Computed values

Within HISS, rhombohedral TiNbMo4Ru2(11-20) surface [No. 166] (11.0 Å thick film) is found to have a theoretical VBM–CBM gap of 0.00 eV.